| crystal | symmetry | case | theory | remark | result |
|---|---|---|---|---|---|
| iridium | Fm-3m, #225 | free-standing 1.11 nm thick (111) film, 5 atomic layers, with 7.8 Cl atoms/nm² adsorbed in an ordered layer on the top face, 300 K, current along [1-21] | RPBE on rescaled r2SCAN geometries | not checked against measurements; the adsorbed atoms are so close that they probably repel and overlap | ballistic conductance per unit width 21.6 G₀/nm; Sharvin conductance per unit area 1.49 ×10¹⁵ S/m²; ballistic G/A as a fraction of the bulk value 0.756; (σ/τ)/(σ/τ)_bulk at equal constant τ 0.546; ballistic conductance ratio G/G_clean (same crystallographic direction) 0.864 |
| pristine Mo(110) | - | reaction Ru(C6H6)(chd) → C12H13Ru* + H* (by C-H scission; Ru(C6H6)(chd) = (benzene)(1,3-cyclohexadiene)ruthenium), 1.12 nm² cell, gas at 10 Pa | transition-state theory on rev-vdW-DF2//r2SCAN+rVV10 | this method missed its lab check on sticking probabilities; assumes that the H is carried off; crowded by its periodic images; the adsorbed molecule has a nearly broken bond | log10 of the site-normalized net reaction rate in s⁻¹ at 150 °C, with competing channels neglected -1.7; log10 of the site-normalized net reaction rate in s⁻¹ at 250 °C, with competing channels neglected 1.1; log10 of the site-normalized net reaction rate in s⁻¹ at 350 °C, with competing channels neglected 3.0; log10 of the site-normalized net reaction rate in s⁻¹ at 450 °C, with competing channels neglected 3.9 |
| Ce-doped rutile TiO₂ (4 Ce replacing Ti in 8 formula units) | - | one quasi-random cell, stress-free, space group P1, the ideal rutile cell's axes a ≤ b | r2SCAN+rVV10 | not checked against measurements; the rutile cell is partly reconstructed; undoped rutile TiO2 comes out much too soft; includes local shifts around the defects | mean Ti polar displacement ⟨u_a⟩ 0.103 Å; average polar shift of Ti in the b direction 0.109 Å; polar displacement parallel to c averaged over titanium sites 0.177 Å |
| gaseous SeOF | - | name: fluorooxoselenium | r2SCAN-D4//ωB97X-D3(BJ) | not checked against measurements | vertical ionization potential 10.02 eV; adiabatic IE 9.95 eV; E(neutral) − E(anion) with both at the neutral equilibrium geometry 1.29 eV; anion vertical detachment energy 1.71 eV |